DFT results

Within DD-r2SCAN, a vacancy on the lanthanum sublattice (V_La) in rhombohedral AlLaO3 (space group R-3c) (total magnetization (μB): 5 for q = +2, 4 for q = +1) (remark: such values missed their lab check) is found to have a vertical photoluminescence energy for electron capture at charge +2 of 4.38 eV and an E_abs for hole photoemission to the valence band from q = +2 (vertical) of 1.86 eV.

AlSb (F-43m) with Zn on 6.25% of the Al sites (1.1×10²¹ cm⁻³) (periodic array of neutral dopants, at the undoped r2SCAN+rVV10 lattice, no spin-orbit coupling) was studied in LAK on r2SCAN geometries (remark: not checked against measurements), where its conduction band energy at the L point with respect to the CBM in the pristine host equals 0.216 eV, its doping-induced shift of the L valley relative to the conduction band edge equals -0.011 eV, its Γ-valley energy relative to the conduction band minimum in the undoped host equals 0.705 eV and its dopant-induced change in the offset of the zone-center conduction valley from the band edge equals -0.036 eV.

Within r2SCAN, a Zn atom (bonded to 4 O; 3.25 Å from the defect) at interstitial H (charge +1; as a hydroxyl; nearest metals In at 2.5 Å, Zn at 2.6 Å, In at 2.6 Å, Zn at 2.7 Å and Zn at 2.8 Å) in amorphous In-Ga-Zn oxide (In:Ga:Zn = 2:1:3) (remark: such values missed their lab check; a learned potential made the glass) is found to have an electric quadrupole interaction constant C_Q(⁶⁷Zn) of -21.4 MHz and an electric field gradient asymmetry parameter of 0.56.

a free-standing (101) slab of polar orthorhombic (Pca21) Hf0.5Zr0.5O2 with 8 cation layers (c-axis polarization, alternating hafnium and zirconium planes, HF uptake of 3 per 37 Å² per side) was studied in LDA on r2SCAN+rVV10 geometries (remark: not checked against measurements), where its polymorph energy of the bulk from which the slab was cut, measured from the monoclinic (P21/c) bulk equals 43.3 meV per cation.

A surface Al atom (bonded to 7 Al, and to C of the adsorbate; 0.2 Å above the adsorbate-free surface's top heavy atom) beside the adsorbed product of the step OMe* → H2C=O* + H* (earlier: OMe is adsorbed alone) on clean (111) surface of aluminum (adsorbed at a surface density of 0.91 × 10¹⁴ per cm²) was studied in r2SCAN+rVV10 (remark: the product may have lower forms), where its d_min(Al–Al) equals 2.66 Å, its upper end of the Al–Al bond-length range equals 2.98 Å and its r(Al_surf–C_ads) equals 2.01 Å.

Within rev-vdW-DF2, the reaction HI* → H* + I* on Mo(110) precovered with 1.1 PhMe per nm² (supercell area of 1.75 nm²) (remark: not checked against measurements) is found to have a ΔrE for separately adsorbed species of -2.56 eV.

the vapor-phase ligand metathesis of YCl3 with SiH2Cl2 giving YHCl2 and SiHCl3 was studied in PBE0-D3(BJ)//ωB97X-D3(BJ) (remark: not checked against measurements), where its TS enthalpy at 298 K relative to separated reactants (singlet pathway, step 1 of 2) equals 29.6 kJ mol⁻¹.

Within r2SCAN+rVV10, Nb 5-mer on Si(111) with a complete CH3 termination of one CH3 on every top Si atom (lowest-energy isomer identified, without surface reaction) (remark: this method missed its lab check; rests on an intact structure that is metastable against reacting with the surface) is found to have an E_f/atom, referenced to the bulk metal of 3.15 eV, a per-atom atomization energy of the supported cluster, to free atoms and the bare surface of 3.61 eV and a dissociation energy into adsorbed 3-atom and 2-atom clusters of 5.55 eV.

Within r2SCAN, vacancy-mediated migration of zirconium in MoP (space group P-6m2) (substituting for Mo, as a complex with a vacant Mo site) (remark: not checked against measurements; a structure wasn't relaxed in its final electronic state) is found to have a vacancy–solute binding energy, positive for attraction of 0.06 eV.

antipolar o-Hf0.5Zr0.5O2 (Pbca) with 6.25% Er cation substitution compensated by 1.56% vacancies on the O sublattice (epitaxially strained to the (001) plane of the polar phase at 0% biaxial strain, in its own lowest-energy orientation, single Hf15Zr15Er2O63 SQS) was studied in r2SCAN+rVV10 (remark: not checked against measurements; 4f levels left out), where its calculated band gap Eg (counting any defect levels) equals 3.91 eV.

MgZnO2 (Pmc21) with Zr on 3.12% of the Mg sites (6.6×10²⁰ cm⁻³) (ordered alloy, periodic array of neutral dopants, at the undoped r2SCAN lattice, no spin-orbit coupling) was studied in LAK on r2SCAN geometries (remark: not checked against measurements), where its valence-band shift ΔEv relative to the undoped crystal, aligned at the host cores equals -0.008 eV, its band-unfolding weight of the VBM state equals 89 %, its Zr-projected weight of the valence-band edge equals 0.0 %, its ΔEC on doping (host-core aligned) equals -0.063 eV, its spectral weight PKm(k) of the conduction band edge state equals 98 % and its zirconium character of the conduction band edge equals 0.9 %.

Within DD-r2SCAN, the complex formed by magnesium substituting for gallium and cadmium substituting for gallium (Mg_Ga–Cd_Ga) in wurtzite GaN (space group P63mc) (lowest-energy configuration for each charge state) (remark: not checked against measurements) is found to have a relaxation volume of the defect with charge 0 of 11.9 Å³, a biaxial strain coefficient of the formation energy, (001) plane, tensile strain positive, charge state q = 0 of -276 meV/%, a dE_f/dε for uniaxial stress ∥ [100] (ε > 0 in tension, q = 0, min. over orientations) of -129 meV/% and a strain derivative of the defect formation energy for uniaxial stress along [100] (tensile strain positive), charge state 0, maximum over defect orientations of -75 meV/%.

The band of the rock of NH2 bonded to Si (the lower in wavenumber of 2 such; one mode per cell) at the reacting site after the step N-H* + Hf(NMe2)4 → N-Hf(NMe2)3* + HNMe2 on amorphous Si3N4 with 4.3 NH2 and 4.3 NH per nm² (1.2 nm² cell) was studied in rev-vdW-DF2 (remark: such values missed their lab check in r2SCAN+rVV10; one small patch, and a learned potential made the glass; the product may have lower forms), where its harmonic frequency equals 835 1/cm.

Within rev-vdW-DF2, the band of the O-C stretch of CH3 bonded to O (the lower in wavenumber of 2 such; one mode per cell) at the reacting site after the step O-Hf(OMe)3* + H2O → O-Hf(OH)(OMe)2* + MeOH (earlier: Hf(OMe)4 monomer binds at O-H and loses OMe as MeOH) on (101)-oriented alpha-cristobalite SiO2 with 4.9 Q3 Si-OH surface sites per nm² (1.6 nm² surface cell) (remark: not checked against measurements; the product may have lower forms) is found to have an out-of-plane IR intensity per cell of 38 km/mol.

Within rev-vdW-DF2 on r2SCAN+rVV10 geometries, the reaction In-O + HBr → In-Br + H-O of one molecule with one In-O bond in amorphous In2O3 (at one 2.24 Å bond picked as typical, with the attacked In bonded to 6 O, and the leaving O to 4 In at angles of 90°, 110° and 167° to the bond) (remark: the same calculation in r2SCAN+rVV10 missed its lab check on reaction energies; a learned potential made the glass; other bonds change too; the search is unsure in glasses with a metal; the molecule falls apart with no barrier; the energy may include a settling of the glass) is found to have an overall reaction energy from the free gas molecule and guest-free glass to the product (negative if downhill) of 2.34 eV.

the aqueous-phase conversion of [Sn(CH3N5)(OH)(H2O)2]⁺ to [Sn(CH2N5)(OH)(H2O)2] with release of H⁺ (ligand, in any protonation state: 5-aminotetrazolate) was studied in PBE0-D3(BJ)/SMD//B3LYP-D4 with 12 explicit outer waters (remark: the same calculation in ωB97M-V/SMD missed its lab check; the method's mean absolute error on like measurements is 2.2 log units), where its acidity constant pK_a at 25 °C equals 0.9.

Within PBEsol on HSE06 geometries, the complex formed by tungsten substituting for hafnium and barium substituting for hafnium (W_Hf–Ba_Hf) in monoclinic HfO2 (space group P21/c) (charge -1, spin 1/2, about C1 symmetry, nucleus: W with 6 O at 1.76 to 2.11 Å, part of the defect and with the most spin) (remark: transition-metal guests' couplings missed their lab check; the orbital term is left out, and may be large; the isotropic part lacks core polarization) is found to have an axial hyperfine parameter b for ¹⁸³W (with A∥ = a + 2b) of -36.7 MHz.

the reaction AlH3I* + Cu* → AlH2I* + CuH* on Al/Cu-terminated θ-CuAl2(101) was studied in rev-vdW-DF2 (remark: this method puts whole depositions too far uphill), where its ΔrE for separately adsorbed species equals -0.15 eV.

Within HSE06, Ca on Ga's site next to interstitial Ga in β-Ga2O3 (space group C2/m) (charge +1, spin 1/2, on the Ga site with 6 O at a mean 2.00 Å, about C1 symmetry, nucleus: Ca with 6 O at 2.16 to 2.30 Å, part of the defect, 5.9 Å from the atom with the most spin) (remark: this charge is never the stable one; the isotropic part lacks core polarization) is found to have an A_iso(⁴³Ca) of -0.04 MHz and an anisotropic ⁴³Ca hyperfine constant b (A∥ = a + 2b) of -0.04 MHz.

the reaction HfBr2* + H* → HfBr* + HBr* on the Hf/N-terminated HfN(100) surface was studied in RPBE//rev-vdW-DF2 (remark: a lower path, on which other bonds change too, may exist; freeing the products takes more than this barrier; a reactant or product has no intact minimum), where its transition-state energy relative to the separately adsorbed reactants equals 3.32 eV.

A C atom (bonded to 2 H, N and C; one of 3 alike) of intact adsorbed Hf(NEtMe)4 on clean (110) surface of tungsten (adsorbed at a surface density of 0.67 × 10¹⁴ per cm²) was studied in r2SCAN ΔSCF on r2SCAN+rVV10 geometries (remark: its lab check passed, but had no case like this), where its BE(C 1s) relative to the Fermi edge with single-line experimental calibration equals 285.62 eV.

Within rev-vdW-DF2 on r2SCAN+rVV10 geometries, one Y atom on free-standing pristine monolayer 1H-MoTe2 (remark: the same calculation in r2SCAN+rVV10 missed its lab check; at its deepest site the atom has taken the place of one Mo, which it pushed off) is found to have a −ΔE_ads at the most stable site, relative to the free atom of 3.03 eV.

Within r2SCAN, an O atom (bonded to 2 In and 1 Ga at 1.99 to 2.14 Å) in a-InGaO (In:Ga = 1:2) (sample 3, generated by quenching, no defect introduced) (remark: such values missed their lab check; a learned potential made the glass) is found to have a ¹⁷O quadrupole coupling C_Q (eQV_zz/h) of 6.01 MHz and an electric field gradient asymmetry parameter of 0.72.

a Si vacancy with N in place of C beside it near the interface of SiO2 on the polar faces of 4H-SiC (3.2 Å from the SiO2/4H-SiC(0001) Si-face interface (interface 1), on the 4H-SiC side) was studied in HSE06 (remark: one site in one model), where its total spin magnetisation in charge state -2 equals 1 μB and its maximum Hirshfeld spin moment on a single atom (C), charge state -2 equals 0.54 μB.